Calculated properties

Task: estimate the r2SCAN+rVV10 result for the band of the Hf-Cl stretch of Cl bonded to Hf (mixed with the antisymmetric Hf-O stretch of OH bonded to two Hf; 2 modes per cell) at the reacting site before the step O-HfCl3* + H2O → O-HfCl2(OH)* + HCl (earlier: HfCl4 binds at O-H and loses Cl as HCl) on amorphous HfO₂ surface carrying 6.7 × 10¹⁴ OH/cm² (lateral cell size 1.2 nm²) (remark: one small patch, and a learned potential made the glass; less sure, as it couples to atoms that were held).
Answer: share of the assigned vibration in the band 46 %